DFT results

| Formula | Symmetry | Method | Energy of formation [eV per atom] |
|---|---|---|---|
| Mn1 Pt4 | Cmmm, #65 | r²SCAN | -0.42 |
| B3 Ba3 Br1 O9 Sn2 | C2221, #20 | r2SCAN+rVV10 | -2.60 |